Calculated properties

[transition-state theory on PBEsol] a single Ru adatom at an A step (with a square microfacet) of Rh(111) (remark: the same calculation in r2SCAN+rVV10 missed its lab check on barriers; functionals disagree on its spin): Γ_hop per path for step descent at 25 °C = 0.015 s⁻¹, Γ_hop per path for step descent at 100 °C = 12 s⁻¹, Γ_hop per path for step descent at 250 °C = 23000 s⁻¹, Γ_hop per path for step descent at 400 °C = 1.6e+06 s⁻¹
[transition-state theory on r²SCAN+rVV10 with PBEsol's prefactor] a single Cu adatom at a B step (with a triangular microfacet), with Ru in every second site of its edge, of Cu(111) (remark: this method missed its lab check on barriers; the added element's arrangement is assumed): Γ_hop per path for step descent at 25 °C = 4.2e+06 s⁻¹, Γ_hop per path for step descent at 100 °C = 5.8e+07 s⁻¹, Γ_hop per path for step descent at 250 °C = 1.2e+09 s⁻¹, Γ_hop per path for step descent at 400 °C = 6.3e+09 s⁻¹
[transition-state theory on PBEsol] a single Mo adatom at a B step (with a triangular microfacet) of Ru(0001) (remark: the same calculation in r2SCAN+rVV10 missed its lab check on barriers): Γ_hop per path for step descent at 25 °C = 3.8e-05 s⁻¹, Γ_hop per path for step descent at 100 °C = 0.094 s⁻¹, Γ_hop per path for step descent at 250 °C = 690 s⁻¹, Γ_hop per path for step descent at 400 °C = 96000 s⁻¹